When neutral Sn on the Pd site (SnPd) (11-fold site) in Pd₅SnSe (space group P4/mmm, tetragonal) (supercell size: 28 atoms) is calculated with r2SCAN+rVV10, the density of states within about 0.4 eV of the Fermi level is 0.490 states/eV per atom.

We ran DFT (PBEsol) on neutral Ag on the Y site (AgY) (site 1 of 2) in Y₃AgGa₁₂ (space group P4/mmm, tetragonal) (supercell size: 32 atoms) and found that its density of states within about 0.4 eV of the Fermi level is 0.378 states/eV per atom.

We ran DFT (r2SCAN) on a neutral Se vacancy (site 1 of 2) in Pt2S2SeTe (space group P3m1) (36-atom cell) and found that its density of states within about 0.4 eV of the Fermi level is 0.245 states/eV per atom.

We ran HLE17 on Cr₂FeGaN (space group P4/mmm, tetragonal) and found that its density of states within about 0.4 eV of the Fermi level is 0.715 states/eV per atom, its spin polarisation near the Fermi level is -18.28 % and its largest spin moment on one atom is 3.565 μB.

When Nb₃Ni (space group Pm3̄n, cubic) is calculated with DFT (r2SCAN), the density of states within about 0.4 eV of the Fermi level is 1.093 states/eV per atom.

We ran r2SCAN-L on P substituting for C (site 1 of 8) in Zr3NbSi4C8 (space group Pm) (1 in 16) and found that its density of states within about 0.4 eV of the Fermi level is 0.275 states/eV per atom.

When LaCuZnGa2 (space group I-4m2) is calculated with HSEsol, the density of states within about 0.4 eV of the Fermi level is 0.327 states/eV per atom.

When a neutral missing Ba atom (VBa) (next to 2 Al and 10 Ga) in ordered BaGa₁.₅Al₀.₅ (space group Fmmm, orthorhombic) (supercell size: 24 atoms) is calculated with hybrid DFT (HSE06), the density of states within about 0.4 eV of the Fermi level is 0.522 states/eV per atom.

When a neutral missing P atom (VP) in Zr₄GeP₂ (space group P2₁/m, monoclinic) (supercell size: 28 atoms) is calculated with DFT (r2SCAN), the density of states within about 0.4 eV of the Fermi level is 0.519 states/eV per atom.

When Nb₂ZnAl₃ (space group P6₃/mmc, hexagonal) is calculated with hybrid DFT (HSE06), the density of states within about 0.4 eV of the Fermi level is 0.300 states/eV per atom.

We ran rev-vdW-DF2 on MgHf₂Pd₉ (space group P4/mmm, tetragonal) and found that its density of states within about 0.4 eV of the Fermi level is 0.536 states/eV per atom.

When a neutral missing Al atom (VAl) (next to 3 N) in Al₅N₄As (space group Cm, monoclinic) (supercell size: 30 atoms) is calculated with hybrid DFT (HSE06), the density of states within about 0.4 eV of the Fermi level is 0.142 states/eV per atom.

We ran DFT (r2SCAN) on a substitutional Ir impurity at the Ru site (IrRu) in filled skutterudite LaRu₄As₁₂ (1 in every 8 substituted) and found that its density of states within about 0.4 eV of the Fermi level is 0.368 states/eV per atom.

We ran DFT (PBEsol) on Bi substituting for Co in TiCoGe (space group P31m) (1 in 9) and found that its density of states within about 0.4 eV of the Fermi level is 0.778 states/eV per atom, its spin polarisation near the Fermi level is -0.50 %, its net spin moment of the cell is 1.916 μB and its largest spin moment on one atom is 0.434 μB.

We ran DFT (PBEsol) on a substitutional Bi impurity at the Ge site (BiGe) in Hf₂Ge (space group I4/mcm, tetragonal) (1 in every 8 substituted) and found that its density of states within about 0.4 eV of the Fermi level is 0.417 states/eV per atom.

We ran DFT (r2SCAN) on a neutral missing Mo atom (VMo) (site 1 of 3) in Mo₇Cr (space group R3̄m, rhombohedral) (supercell size: 32 atoms) and found that its density of states within about 0.4 eV of the Fermi level is 0.644 states/eV per atom.

We ran DFT (PBEsol) on a substitutional As impurity at the Si site (AsSi) (site 2 of 2) in YSi₃ (space group I4/mmm, tetragonal) (1 in every 24 substituted) and found that its density of states within about 0.4 eV of the Fermi level is 0.376 states/eV per atom.

We ran AM05 on Pt substituting for Ru (next to 5 Ni, 3 Ru and 6 Si) in RuNiSi (space group P3m1) (16.7% Pt) and found that its density of states within about 0.4 eV of the Fermi level is 0.602 states/eV per atom.

When a substitutional In impurity at the Zn site (InZn) (next to 12 Zn) in PdZn₇ (space group Fm3̄m, cubic) (1 in every 28 substituted) is calculated with AM05, the density of states within about 0.4 eV of the Fermi level is 0.277 states/eV per atom.

When Ga₆Sn (space group P4/nbm, tetragonal) is calculated with mBEEF, the density of states within about 0.4 eV of the Fermi level is 0.366 states/eV per atom.

We ran r2SCAN+SOC on Hf₂ZnC (space group P6₃/mmc, hexagonal) and found that its density of states within about 0.4 eV of the Fermi level is 0.514 states/eV per atom.

When a substitutional Sb impurity at the Nb site (SbNb) in Nb₂AlC MAX phase (space group P6₃/mmc, hexagonal) (1 in every 16 substituted) is calculated with DFT (PBEsol), the density of states within about 0.4 eV of the Fermi level is 0.400 states/eV per atom.

We ran AM05 on Hf₂S (space group P6₃/mmc, hexagonal) and found that its density of states within about 0.4 eV of the Fermi level is 0.472 states/eV per atom.

When neutral interstitial O (Oᵢ) in NaZr₂TiF₁₁ (space group C2/m, monoclinic) (supercell size: 30 atoms) is calculated with DFT (PBEsol), the density of states within about 0.4 eV of the Fermi level is 0.185 states/eV per atom, the spin polarisation near the Fermi level is 96.11 %, the net spin moment of the cell is 2 μB and the largest spin moment on one atom is 0.898 μB.

We ran HISS on a substitutional Mg impurity at the Sn site (MgSn) in IrSn (space group P3̄m1, trigonal) (1 in every 18 substituted) and found that its density of states within about 0.4 eV of the Fermi level is 0.287 states/eV per atom.

When IrGe₄ (space group P3₁21, trigonal) is calculated with r2SCAN+SOC, the density of states within about 0.4 eV of the Fermi level is 0.208 states/eV per atom.

When a substitutional Ni impurity at the Pd site (NiPd) (next to 6 In and 3 U) in UPdIn (space group P6̄2m, hexagonal) (doped with 16.7% nickel) is calculated with vdW-DF-cx, the density of states within about 0.4 eV of the Fermi level is 2.199 states/eV per atom, the spin polarisation near the Fermi level is 72.19 %, the net spin moment of the cell is 13.63 μB and the largest spin moment on one atom is 2.133 μB.

We ran hybrid DFT (HSE06) on Zn substituting for Cu in CuPSe (space group Pnma) (1 in 8) and found that its density of states within about 0.4 eV of the Fermi level is 0.093 states/eV per atom.

We ran hybrid DFT (HSE06) on a sheet of PdNb2Te6 and found that its density of states within about 0.4 eV of the Fermi level is 0.220 states/eV per atom.

We ran hybrid DFT (HSE06) on a neutral missing Pd atom (VPd) (site 1 of 4) in Nb₂Pd₉Bi (space group P4/mmm, tetragonal) (supercell size: 24 atoms) and found that its density of states within about 0.4 eV of the Fermi level is 0.429 states/eV per atom.

When Hf₃Si₂ (space group P4/mbm, tetragonal) is calculated with MS0, the density of states within about 0.4 eV of the Fermi level is 0.657 states/eV per atom.

When WIr7 (space group Fm-3m) is calculated with OFR2, the density of states within about 0.4 eV of the Fermi level is 0.716 states/eV per atom.